First-principles data

Q: What does PBEsol give for Sn7TiO16 (space group No. 5)?
A: The mixing energy relative to TiO2 and SnO2 in the Pbcn structure is 8.577 meV/atom.